formula, space group, theory, direction-averaged ρλ [10⁻¹⁶ Ω m²], in-plane ρλ product [10⁻¹⁶ Ω m²], out-of-plane (c-axis) ρλ product [10⁻¹⁶ Ω m²], VRH Poisson's ratio, polycrystalline longitudinal elastic wave velocity v_l [km s⁻¹], shear sound speed (polycrystalline) [km s⁻¹]
RuGe2, I4/mcm, DFT-PBEsol, 9.613, 9.092, 10.86, 0.294, 5.615, 3.030